| compound | symmetry | functional | remark | result |
|---|---|---|---|---|
| Fm-3m Pd(111) on Pnma ScAlO3(110), fit 3 | - | r2SCAN+rVV10 | - | shortest distance across 2.01 Å; interface dipole 0.433 eV |
| tetragonal AlInP₂ (100) [zincblende (110)] on cubic GaAs (110) | - | r2SCAN+rVV10 | - | work of separation 1.97 J/m²; shortest distance across 2.36 Å; interface dipole 0.0432 eV |
| Sr(OH)₂(H₂O) homobilayer | - | r2SCAN+rVV10 | this method failed a lab check: normal stiffness | normal stiffness 153 GPa/nm |
| cubic Ca (100) on trigonal CaZn₂As₂ (101̄1) | - | r2SCAN+rVV10 | this method failed a lab check: work of separation | work of separation 1.35 J/m² |
| tetragonal Nb₅Se₄ (100) on α-CaF₂ (111) | - | r2SCAN+rVV10 | this method failed a lab check: work of separation | work of separation 0.200 J/m² |
| rock-salt ThGe (100) on hexagonal PtSb (101̄0) | - | r2SCAN+rVV10 | - | work of separation 1.50 J/m²; shortest distance across 2.62 Å; contact potential -0.868 eV |
| rhombohedral BaNiF₆ (101̄0)/SiO₂ (001) (P4₁2₁2) heterostructure | - | r2SCAN+rVV10 with HSE06 band edges | - | valence offset (film less substrate) -1.45 eV; conduction offset (film less substrate) -5.02 eV |
| FeSbTe | P2₁/c, #14 | DFT-r2SCAN | - | strain at the best simple match to InP(001) 7.9 % |
| Co-doped Cu at 650 K | - | DFT-r2SCAN | - | free energy of segregation to grain boundaries -0.075 eV; segregation energy at the deepest site -0.074 eV; volume added per dissolved atom 0.419 Å³ |
| hexagonal Ta₃AlC₂ (0001)/rhombohedral KLaTe₂ (0001) contact | - | r2SCAN+rVV10 with HSE06 band edges | this method failed a lab check: a barrier's change between two metals on one substrate | electron barrier 2.01 eV; hole barrier -0.0536 eV |
| Ga0.4375Al0.5625Sb/In0.8125Ga0.1875As0.5Sb0.5 heterojunction, strained to Ga0.4375Al0.5625Sb (001) | - | HSE06+SOC | - | electron barrier from the first layer into the second -1.02 eV; hole barrier from the first layer into the second -0.0921 eV; calculated first layer's gap 1.24 eV; calculated second layer's gap 0.128 eV |
| body-centered cubic W (111) on hexagonal V₂AlC (0001) | - | r2SCAN+rVV10 | - | work of separation 4.77 J/m²; shortest distance across 2.39 Å; contact potential -0.615 eV |
| DyCu₂Al₅ | Immm, #71 | DFT-r2SCAN | - | work of adhesion to Mg(0001) by r2SCAN 1.28 J/m²; energy of the interface with Mg(0001) by r2SCAN 0.37 J/m²; wetting ratio with Mg(0001) by r2SCAN 1.046 |
| monoclinic MgGeO₃ (110) on rhombohedral TlSbTe₂ (0001) | - | r2SCAN+rVV10 | - | work of separation 0.257 J/m²; shortest distance across 2.82 Å; interface dipole 0.0880 eV |
| YFe₄Si₂(211) | Pnnm, #58 | DFT-r2SCAN | - | surface energy 2.0 J/m² |
| ZnC2O4 | P21/c | r2SCAN+rVV10 | - | magnetic moment 0.0 μB per atom |
| Ti₄CN₃ | R3̄m, #166 | DFT-r2SCAN | - | formation energy -1.7 eV per atom |
| cubic ZnTe (110) on ferroelectric orthorhombic HfO₂ (110) | - | r2SCAN+rVV10 | - | work of separation 0.646 J/m²; shortest distance across 1.89 Å; interface dipole 1.50 eV |
| Fm-3m PrH2(111) on I41/amd TiO2(101) | - | r2SCAN+rVV10 with HSE06 band edges | this method failed a lab check: a barrier's change between two metals on one substrate; 4f levels left out | electron barrier 0.0450 eV; hole barrier 3.55 eV |
| face-centered cubic Au (111) on TiSi₂ (001) (Fddd), fit 3 | - | r2SCAN+rVV10 | - | work of separation 2.51 J/m²; shortest distance across 2.39 Å; contact potential 1.61 eV |
| SrFI on SnS | - | r2SCAN+rVV10 with HSE06 band edges | this method failed a lab check: barrier for holes | hole barrier from the lower sheet into the upper 2.22 eV |
| tetragonal PdSe (100) on orthorhombic MoO₃ (100) | - | r2SCAN+rVV10 | - | work of separation 0.497 J/m²; shortest distance across 2.12 Å; interface dipole -1.21 eV |
| orthorhombic Ag₃Sn (001) on chalcopyrite AgAlTe₂ (110) | - | r2SCAN+rVV10 | - | shortest distance across 2.64 Å; interface dipole -0.225 eV |
| Cmce Ga(001) on R-3m Bi2GeTe4(0001) | - | r2SCAN+rVV10 | - | shortest distance across 2.88 Å; interface dipole -0.000517 eV |
| P4/mbm RbAlF4(100) on P-3m1 MgAl2C2(10-11) | - | r2SCAN+rVV10 with HSE06 band edges | - | valence offset (film less substrate) -6.41 eV; conduction offset (film less substrate) 0.723 eV |
| Fm-3m Ag(110) on P-62m SrP(10-10) | - | r2SCAN+rVV10 | this method failed a lab check: work of separation | work of separation 1.55 J/m² |
| orthorhombic Zn₂SnO₄ (001) [spinel (100)]/monoclinic Ba₂ZnO₃ (010) heterostructure | - | r2SCAN+rVV10 with HSE06 band edges | - | valence offset (film less substrate) -0.668 eV; conduction offset (film less substrate) -2.32 eV |
| HfPd/amorphous ZrO₂ interface | - | DFT-r2SCAN | a learned potential made the glass; this method failed a lab check: effective work function on HfO₂ | effective work function 3.78 eV |
| Pnnm InS(101) on 6H SiC(0001)A, fit 2 | - | r2SCAN+rVV10 | - | work of separation 2.79 J/m²; shortest distance across 2.14 Å; interface dipole 0.268 eV |
| Fm-3m TiN(100) on Pnnm OsP2(101) | - | r2SCAN+rVV10 | this method failed a lab check: work of separation | work of separation 1.79 J/m² |
| YMnC₂ | Cmcm, #63 | DFT-r2SCAN | - | bulk modulus 173 GPa |
| orthorhombic Sr₃As₄ (010)/rhombohedral Ba₂NF (0001) heterostructure | - | r2SCAN+rVV10 with HSE06 band edges | - | valence offset (film less substrate) 0.234 eV; conduction offset (film less substrate) -0.474 eV |